DFT results

Ag1 Au1 Se1 (No. 4)
functional: r2SCAN+rVV10
elastic modulus c$_{44}$: 36.3 GPa
elastic modulus c$_{55}$: 9.3 GPa
elastic modulus c$_{66}$: 9.5 GPa
elastic modulus c$_{15}$: 2.4 GPa
elastic modulus c$_{25}$: 7.2 GPa
elastic modulus c$_{35}$: -2.4 GPa

Ca2 Ga3 Ge1 (No. 25)
functional: r²SCAN
elastic modulus c$_{44}$: 28.9 GPa
elastic modulus c$_{55}$: 59.6 GPa
elastic modulus c$_{66}$: 29.6 GPa

Mo4 Ta5 Zn1 (No. 123)
functional: r²SCAN
elastic modulus c$_{11}$: 347 GPa
elastic modulus c$_{12}$: 175 GPa
elastic modulus c$_{13}$: 150 GPa
elastic modulus c$_{33}$: 346 GPa
elastic modulus c$_{44}$: 62.9 GPa
elastic modulus c$_{66}$: 70.8 GPa

F5 Fe1 Sc1 (No. 14)
functional: r2SCAN+U
elastic modulus c$_{44}$: 22.4 GPa
elastic modulus c$_{55}$: 24.0 GPa
elastic modulus c$_{66}$: 56.3 GPa
elastic modulus c$_{15}$: -1.6 GPa
elastic modulus c$_{25}$: 7.8 GPa
elastic modulus c$_{35}$: -18.6 GPa

MgIrO4 (P21/c)
functional: r²SCAN
elastic modulus c$_{44}$: 137 GPa
elastic modulus c$_{55}$: 88.5 GPa
elastic modulus c$_{66}$: 131 GPa
elastic modulus c$_{15}$: 24.9 GPa
elastic modulus c$_{25}$: -41.8 GPa
elastic modulus c$_{35}$: 1.0 GPa

B3 Ba2 O9 Sc1 Zn1 (No. 2)
functional: r²SCAN
elastic modulus c$_{45}$: 7.6 GPa
elastic modulus c$_{46}$: 3.3 GPa
elastic modulus c$_{56}$: 3.7 GPa

Cs2 H2 O7 P2 (No. 15)
functional: r²SCAN
elastic modulus c$_{44}$: 7.4 GPa
elastic modulus c$_{55}$: 10.7 GPa
elastic modulus c$_{66}$: 7.5 GPa
elastic modulus c$_{15}$: 2.3 GPa
elastic modulus c$_{25}$: -5.2 GPa
elastic modulus c$_{35}$: 0.3 GPa

C$_{7}$H$_{11}$KO$_{9}$S (No. 2)
functional: r2SCAN+rVV10
elastic modulus c$_{45}$: -1.2 GPa
elastic modulus c$_{46}$: -1.3 GPa
elastic modulus c$_{56}$: 1.5 GPa